hybrid DFT (HSE06) gives BaCoSe2O8 (space group C2/m) a maximum local spin moment of 2.738 μ_B and a median photon energy of the optical transitions of 13.46 eV.

PBEsol+DMFT predicts that orthorhombic CoIrNb₂ (space group Pmn2₁) has a largest persistent d-electron local moment in the paramagnet of 0.209 μ_B, a largest equal-time local magnetic moment of any d shell of 1.734 μ_B and a quasiparticle mass renormalization of 1.235.